Simulation summary

Ta8NiPt3 intermetallic (P422, tetragonal); DFT-PBEsol; volume 17 Å³ per atom